First-principles data

PBEsol gives Y3AlN in Pm-3m a density of states within about 0.4 eV of the Fermi energy of 0.381 states/eV per atom and a frequency of the highest optical mode at Γ in the computed cell of 436.1 cm^-1.

HSE12s predicts that triclinic AgSbAsF12 in #1 has a density of states within about 0.4 eV of the Fermi energy of 0.178 states/eV per atom.